First-principles data

* Nb<sub>2</sub>Br<sub>7</sub>Cl (Cm): rVV10 (remark: without LO-TO splitting) highest optical phonon frequency at Γ 327 1/cm